r2SCAN+U predicts that rocksalt NiO has a mean Bader charge (Ni) of 1.30 e and a mean Bader charge (O) of -1.30 e.